DFT results

Task: estimate the r2SCAN-D4/SMD//B3LYP-D4 result for the scission of the Si–Si bond in the Si native oxide model cluster SiH(OSiH$_{3}$)$_{2}$-SiH$_{3}$ by aqueous OH⁻ (associative attack at 1 molar etchant, with 3 more water molecules included explicitly) (remark: this method missed its lab check; rough, as its top isn't a saddle).
Answer: activation free energy at 25 °C (largest rise from the reactants or any earlier minimum) 39.8 kJ mol⁻¹ and log10 of the pseudo-first-order Eyring rate constant per bond in s⁻¹ at 25 °C and 1 mol/L etchant 5.8

Task: estimate the LAK on r2SCAN geometries result for a Ga atom (neighbours O at 1.83, 1.88, 2.03 and 2.20 Å; nearest metal Ga at 2.74 Å; 1.86 Å from the defect) at an O vacancy (charge +1; the missing O was bonded to 3 Ga; nearest metals Ga at 1.6 Å, Ga at 1.9 Å, Ga at 2.1 Å, Zn at 3.2 Å and Ga at 3.2 Å) in amorphous Ga-Zn oxide (Ga:Zn = 2:1) (remark: not checked against measurements; a learned potential made the glass; the isotropic part lacks core polarization; this form is never the stable one in HSE06).
Answer: ⁶⁹Ga isotropic hyperfine coupling constant 1405 MHz, smallest-magnitude principal component of the ⁶⁹Ga HFC tensor 1356 MHz, principal value of A(⁶⁹Ga) with the second-largest magnitude 1361 MHz and ⁶⁹Ga HFC tensor principal value of greatest magnitude 1498 MHz

Task: estimate the ωB97X-D3(BJ) result for gaseous SF2Cl (name: chlorodifluorosulfur).
Answer: mode 1 harmonic frequency (6 modes sorted low to high) 184 cm^-1, mode 2 harmonic frequency (6 modes sorted low to high) 266 cm^-1, mode 3 harmonic frequency (6 modes sorted low to high) 380 cm^-1, mode 4 harmonic frequency (6 modes sorted low to high) 433 cm^-1, mode 5 harmonic frequency (6 modes sorted low to high) 654 cm^-1 and mode 6 harmonic frequency (6 modes sorted low to high) 854 cm^-1

Task: estimate the binary-encounter-Bethe (BEB) theory on Hartree-Fock orbitals with an ωB97M-V threshold result for gaseous Co(tBu-dad) (name: (1,4-di-tert-butyl-1,4-diazabutadiene)cobalt) (remark: not checked against measurements; its ionization threshold is unsure; Hartree-Fock's electronic state may differ from DFT's; a ground state's spin is unsure).
Answer: total electron-impact ionization cross section at 8 eV 1.11 Å², total electron-impact ionization cross section at 10 eV 2.06 Å², total electron-impact ionization cross section at 12 eV 2.95 Å², total electron-impact ionization cross section at 15 eV 5.24 Å², total electron-impact ionization cross section at 20 eV 11.4 Å² and total electron-impact ionization cross section at 30 eV 20.8 Å²

Task: estimate the DFT (LDA) result for h-BN-like Al$_{0.67}$Sc$_{0.33}$N with 16.7% B substitution on the cation sublattice, layers constrained to be planar (pinned to the wurtzite polymorph's (0001) surface mesh, biaxial in-plane strain of +1%, cation disorder from a single Al$_{24}$Sc$_{16}$B$_{8}$N$_{48}$ SQS) (remark: not checked against measurements).
Answer: lattice constant a 3.231 Å and c-axis lattice parameter 4.579 Å

Task: estimate the PBEsol on HSE06 geometries result for the model's 22 Al atoms bonded to five O in the amorphous Al2O3 in a stack of amorphous Al$_{2}$O$_{3}$ film on amorphous SiO$_{2}$ (remark: atoms' shifts narrowly missed their lab check; one small model of the interface; the frozen core made Al's shifts 12% off in test molecules).
Answer: site-averaged Al 2p XPS binding energy shift from the mean peak position inside the amorphous Al$_{2}$O$_{3}$ (initial-state approximation) 0.03 eV, min. initial-state Al 2p CLS (vs. a-Al$_{2}$O$_{3}$ interior average) -0.69 eV and maximum initial-state Al 2p binding energy minus the corresponding average inside the amorphous Al$_{2}$O$_{3}$ 0.58 eV

Task: estimate the r2SCAN molecular dynamics result for the recoil ejection of O from the surface of initially clean TiN(100) surface with O added to a coverage of 5.6 × 10¹⁴ cm⁻² (0.71 nm² slab at 0 K, outermost O with 2 bonds to substrate Ti, launched at 9.942 eV along the outward normal, single run).
Answer: spin moment inside the atomic spheres of the oxygen at 5.08 fs 0.00 Bohr magnetons, spin moment inside the atomic spheres of the oxygen at 11.17 fs 0.00 Bohr magnetons, spin moment inside the atomic spheres of the oxygen at 17.88 fs 0.96 Bohr magnetons, spin moment inside the atomic spheres of the oxygen at 27.99 fs 1.12 Bohr magnetons, spin moment inside the atomic spheres of the oxygen at 40.73 fs 1.25 Bohr magnetons and spin moment inside the atomic spheres of the oxygen at 53.53 fs 1.32 Bohr magnetons

Q: What does DFT-r2SCAN give for the point defect Ti$_{\mathrm{i}}$ in monoclinic hafnia (space group P2$_{1}$/c) (spin-polarized, total moment 0 μB at charge state 0 and 1 μB at charge state -1) (remark: the spin is unsure)?
A: The mass-weighted displacement ΔQ between charge states 0 and -1 is 5.09 amu^½ Å and the largest single-atom relaxation between charge states 0 and -1 is 0.54 Å.

Task: estimate the PBEsol + Kubo-Greenwood result for randomly placed Si vacancies in TiSi2 (space group Cmcm) (3.0 per 100 lattice sites, or 5% of the Si sites, atoms at rest, averaged over directions) (remark: not checked against measurements).
Answer: residual resistivity ρ$_{0}$ 125 μΩ-cm and residual electrical resistivity normalized by defect concentration 41 μΩ cm per % of sites

Task: estimate the RPBE + harmonic transition-state theory on rescaled rev-vdW-DF2 geometries and vibrations result for diffusion of H toward the bulk at the Ni/Si-terminated NiSi(111) surface (axes b < a < c, 1.3 H atoms/nm², from its most stable site up to 2.15 Å deep to that 2.15 to 4.3 Å deep, no tunneling) (remark: not checked against measurements).
Answer: log₁₀(k/s⁻¹) at 200 °C 8.9, log₁₀(k/s⁻¹) at 300 °C 9.7 and log₁₀(k/s⁻¹) at 400 °C 10.2

Q: What does scalar-relativistic LDA give for an isolated system of one neutral boron atom and one neutral oxygen atom (pair energy minus the sum of the isolated-atom energies, lowest state found) (remark: not checked against measurements)?
A: The energy relative to the separated atoms at R = 0.25 Å is 624.9 eV, the energy relative to the separated atoms at R = 0.3 Å is 418.6 eV, the energy relative to the separated atoms at R = 0.35 Å is 295.5 eV, the energy relative to the separated atoms at R = 0.4 Å is 218.2 eV, the energy relative to the separated atoms at R = 0.45 Å is 165.3 eV and the energy relative to the separated atoms at R = 0.5 Å is 124.1 eV.

Task: estimate the HSE06 on r2SCAN geometries result for an O atom (bonded to 2 In and 1 Ga; 2.37 Å from the defect) at interstitial H (charge +1; as a hydroxyl; nearest metals Ga at 2.4 Å, Zn at 2.6 Å, Ga at 3.2 Å, In at 3.2 Å and Ga at 3.4 Å) in reduced-density amorphous InGaZnO$_{4}$ (ρ = 4.75 g cm⁻³) (remark: such values missed their lab check; a learned potential made the glass; includes a lasting rearrangement of the glass; the sign means little, as η is near 1).
Answer: ¹⁷O QCC (C_Q) 4.32 MHz

Q: What does scalar-relativistic r2SCAN give for an isolated system of one neutral lithium atom and one neutral argon atom (minimum-energy electronic state among those found)?
A: The HOMO energy at 3.25 Å is -3.12 eV.

Q: What does ωB97M-V//ωB97X-D3(BJ) give for the gas-phase dissociation WF6(NMe3)⁺ (in loosely held pieces) → WF6 + NMe3⁺ (remark: not checked against measurements)?
A: The 0 K dissociation energy is 0.24 eV.

Task: estimate the optB88-vdW//r2SCAN+rVV10 result for bis(cyclopentadienyl)dimethylhafnium adsorbed on a full inhibitor layer of butanethiol (bound by BuSH → C4H9* + S* + ½ H2; 2.7 per nm²) on W(110) (clean surface) (lateral cell area: 1.48 nm²) (remark: not checked against measurements).
Answer: molecular E$_{ads}$, negative for exothermic adsorption -0.96 eV

Task: estimate the CCSD(T)//ωB97X-D3(BJ) result for the gas-phase EI fragmentation pathway GaOBr + e⁻ → GaO + Br⁺ + 2e⁻ (remark: not checked against measurements).
Answer: thermodynamic threshold (T = 0 K) 14.86 eV

Task: estimate the B2GP-PLYP-D3(BJ)//ωB97X-D3(BJ) result for gaseous MoO2Cl(OtBu) (name: (tert-butoxo)chlorodioxomolybdenum) (remark: not checked against measurements).
Answer: adiabatic ionisation energy 10.01 eV, vertical first electron affinity 0.54 eV, adiabatic electron affinity 1.60 eV and first VDE of the corresponding monoanion 2.15 eV

Q: What does rev-vdW-DF2 give for the dissociation step *CCHCHC → *CHCHC + *C on the (321) facet of Mo (remark: this method missed its lab check)?
A: The E$_{TS}$ − E$_{IS}$, with the adsorbed reactant as initial state is 0.83 eV.

Q: What does r2SCAN+rVV10 give for the reaction Si-O + H2O → Si-OH + H-O of one molecule with one Si-O bond in amorphous La2Si2O7 (at one 1.62 Å bond picked for a low product, with the attacked Si bonded to 4 O, and the leaving O to 1 Si and 2 La at angles of 100° and 145° to the bond) (remark: not checked against measurements; a learned potential made the glass; other bonds change too; the search is unsure in glasses with a metal)?
A: The energy of the pre-reaction complex relative to the gas-phase molecule and the bare glass is -0.62 eV.

Task: estimate the DD-PBE0 on HSE06 geometries result for Al on La's site in hexagonal La2O3 (space group P-3m1) (charge -1, spin 1/2, about Cs symmetry, nucleus: La with 7 O at 2.41 to 2.94 Å, with the most spin, mean of 2 alike) (remark: the cell is far too small for this state).
Answer: site spin magnetisation (Voronoi-cell integration) 0.113 electrons

Task: estimate the PBE0-D3(BJ)/SMD//B3LYP-D4 with no outer waters and a literature proton hydration energy result for the solution equilibrium C$_{3}$H$_{7}$NO$_{2}$S ⇄ C$_{3}$H$_{6}$NO$_{2}$S⁻ + H⁺ (solvent: water) (ligand, in any protonation state: L-cysteinate) (remark: the same calculation in ωB97M-V/SMD missed its lab check; the method's mean absolute error on like measurements is 3.8 log units).
Answer: pK_a at 25 °C 11.6

Task: estimate the RPBE result for Si substituting for Al at the Σ7 (321)[-111] symmetric tilt grain boundary in CsCl-type RuAl (areal solute density 1/1.00 nm⁻²) (remark: not checked against measurements).
Answer: ΔE$_{seg}$ for the lowest-energy segregation site, bulk RuAl substitutional reference (negative = attractive) -0.25 eV

Q: What does RPBE//rev-vdW-DF2 give for adsorbed cyclo[C(CH$_{2}$CH$_{3}$)(SiCl$_{3}$)CHCHCHCH] on the Ni-terminated δ-Ni$_{2}$Si(100) surface (axes b < a < c) (remark: the same calculation in rev-vdW-DF2 missed its lab check)?
A: The E$_{ad}$ (negative = bound) is -0.39 eV and the formation energy w.r.t. CH$_{4}$(g) + SiH$_{4}$(g) + HCl(g) + H$_{2}$(g) is 5.81 eV.

Q: What does r2SCAN ΔSCF on HSE06 geometries give for an O atom (bonded to 3 Al at 1.81 to 1.90 Å; 5.2 Å into the amorphous Al2O3 from the interface) in a stack of Al2O3 on Ga-terminated GaAs(001) (remark: atoms' shifts narrowly missed their lab check; one small model of the interface)?
A: The core-level shift (CLS) of O 1s from its mean binding energy at interior sites of the amorphous Al$_{2}$O$_{3}$ is -0.51 eV.

Task: estimate the optB88-vdW//rev-vdW-DF2 result for *CH$_{3}$CHNHCH$_{3}$ → *CH$_{3}$CNHCH$_{3}$ + *H over Ru(0001) (remark: the same calculation in rev-vdW-DF2 missed its lab check).
Answer: E$_{TS}$ − E$_{IS}$, with the adsorbed reactant as initial state 0.35 eV

Q: What does DFT-PBEsol give for the band of the antisymmetric Si-Cl stretch of Cl bonded to Si (one mode per cell) at the reacting site after the step SiH2Cl2(g) → SiHCl2* + H* (at the two atoms of one dimer (bare Si and bare Si)) on clean Si0.25Ge0.75(001)-2×1 (lateral cell size 2.5 nm²) (remark: not checked against measurements; the product may have lower forms; rough, from few k-points)?
A: The I$_{IR}$ per cell (in-plane, x + y) is 110 km/mol.

Task: estimate the optB88-vdW//rev-vdW-DF2 result for the Ir(CH$_{2}$CHCH$_{2}$)* → Ir(CH$_{2}$CCH$_{2}$)* + H* step on the Si-terminated IrSi(011) slab (axes b < a < c) (remark: this method puts whole depositions too far uphill).
Answer: reaction energy for separately adsorbed reactants and products 0.80 eV

Q: What does scalar-relativistic PBE0 give for an isolated system of one neutral phosphorus atom and one neutral iodine atom (pair energy minus the sum of the isolated-atom energies, lowest state found) (remark: not checked against measurements)?
A: The energy relative to the separated atoms at R = 0.6 Å is 873.2 eV, the energy relative to the separated atoms at R = 0.7 Å is 528.7 eV, the energy relative to the separated atoms at R = 0.8 Å is 328.4 eV, the energy relative to the separated atoms at R = 0.9 Å is 213.3 eV, the energy relative to the separated atoms at R = 1 Å is 143.7 eV and the energy relative to the separated atoms at R = 1.1 Å is 98.73 eV.

Task: estimate the PBE0-D3(BJ)//ωB97X-D3(BJ) result for gaseous AgO⁻ (triplet, anion of: silver monoxide) (remark: the singlet is spin-contaminated, so the true gap is probably about twice this).
Answer: ΔE$_{elec}$(singlet − triplet) 0.10 eV

Q: What does DFT-HSE06 give for the point defect Co$_{\mathrm{Al}}$ in magnesium aluminate spinel (space group Fd-3m) (remark: this charge state isn't settled)?
A: The nearest-neighbour Co–O distance, charge state +1 is 1.87 Å, the Co off-site displacement, q = +1 is 0.00 Å, the nearest-neighbour Co–O distance, charge state 0 is 1.92 Å, the Co off-site displacement, q = 0 is 0.00 Å, the nearest-neighbour Co–O distance, charge state -1 is 2.06 Å and the Co off-site displacement, q = -1 is 0.00 Å.

Q: What does r2SCAN (VASP) give for Pd on Ag's site at the intrinsic stacking fault on (111) in Ag (space group Fm-3m) (remark: not checked against measurements)?
A: The ΔE$_{seg}$ (site adjacent to the fault plane, nearest position, negative = segregation favored) is 0.020 eV and the ΔE$_{seg}$ (most favorable site near the fault, negative = segregation favored) is -0.001 eV.

Q: What does r2SCAN on HSE06 geometries give for P on Si's site next to a vacancy of C in 4H-SiC (space group P63mc) (4H polytype, charge 0, spin 1/2, on the quasi-cubic site of C and the quasi-cubic site of Si, about Cs symmetry, nucleus: C with 4 Si at 1.88 to 1.91 Å, 4.76 Å from the atom with the most spin, mean of 2 alike) (remark: in a test radical the isotropic part was over 25% off the all-electron value)?
A: The isotropic HFCC for ¹³C is 38.6 MHz and the dipolar ¹³C hyperfine coupling constant T (A∥ = a$_{iso}$ + 2T) is 4.26 MHz.